Simulation summary

crystal  case  theory  remark  passivation reaction energy referenced to molecular H$_{2}$ (E$_{F}$ at Si mid-gap, negative = exothermic) [eV]
O vacancy with added 2 H near the interface of SiO2 on Si(001) (model 2)  5.2 Å into the amorphous SiO2 from interface 1  r²SCAN  one site in one model; not checked against measurements  -1.38